Simulation summary

* wurtzite AlN (P63mc), Hf on Al's site next to interstitial H, charge -1, C1 symmetry, local vibrational mode: the 2nd highest of 3: r2SCAN harmonic frequency shift on replacing the defect's hydrogen with deuterium -417.4 cm^-1, harmonic H/D frequency ratio with the defect's H replaced by D 1.385
* zincite (ZnO), Si–vacancy complex (SiZn–VZn), charge 0, C1 symmetry, local vibrational mode: the highest of 5 found about its light atoms, mainly a stretch of O-Si: r2SCAN (remark: its lab check passed, but had no case like this; further local modes may be missing) Δω_harm (²⁸Si→³⁰Si at defect Si) -12.6 cm^-1, harmonic isotopic shift on replacing ¹⁶O with ¹⁸O at a site 1.62 Å from the defect's Si -28.5 cm^-1
* wurtzite GaN (P63mc), B on Ga's site next to Mn on Ga's site, charge +2, Cs symmetry, local vibrational mode: the 4th highest of 8 found about its light atoms, mostly of atoms other than the defect's B, in a phonon gap: r2SCAN (remark: its lab check passed, but had no case like this) harmonic ¹⁴N → ¹⁵N isotope shift for an N atom 1.53 Å from the defect B atom -8.6 cm^-1
* rutile SnO2 (P42/mnm), Zn on Sn's site next to interstitial H, charge -1, C1 symmetry, local vibrational mode: the 2nd highest of 2, a bend or wag of H across its bond to O: r2SCAN harmonic frequency shift on replacing the defect's hydrogen with deuterium -285.8 cm^-1, harmonic H/D frequency ratio with the defect's H replaced by D 1.344, harmonic isotopic shift on replacing ¹⁶O with ¹⁸O at a site 0.98 Å from the defect's H -3.7 cm^-1